Formula, Space group, System, Method, Surface energy [J/m2]
SrNiF₆ (112̄0) surface, R3̄m, 7.1 Å film, PBEsol+U, 0.25